## triclinic PtAgO3 [No. 2]
r2SCAN meta-GGA results
theoretical energy band gap: 0.00 eV